- Au2In2Sb (P3m1), at 1 GPa: BEEF-vdW volume 25.9 Å³ per atom
- chalcopyrite CdGeAs2 (No. 122): PBEsol formation energy -0.06 eV per atom; vs lab value: formation enthalpy = -64.8 kJ/mol
- Ag4Sn3Se8 (No. 166), biaxial ε∥ = -2.4%, (11-20) plane: PBEsol density of states within about 0.4 eV of the Fermi level 0.314 states/eV per atom, energy relative to the unstrained cell 7.946 meV/atom, mean in-plane stress, positive in tension -2.080 GPa
- La5InSe4 (No. 87): TM density of states within about 0.2 eV of the Fermi level 0.471 states/eV per atom
- ordered In0.6Ga0.4P (No. 166), in the In3Al2P5 lattice: r²SCAN mean distance to the nearest neighbour 2.630 Å, mean distance from the Ga site to its 6 nearest neighbours 2.576 Å
- Sr2Cu2Al (No. 166), biaxial ε∥ = +2.4%, (0001) plane: LDA theoretical band gap 0.00 eV
- Mg3YTe4 (No. 65): optPBE-vdW volume 28.2 Å³ per atom
- GdAgS2 (No. 166): PBEsol+SOC hole mass (harmonic mean over directions) 0.292 m_e, largest spin moment on one atom 6.701 μB, largest orbital moment on one atom, in size 0.046 μB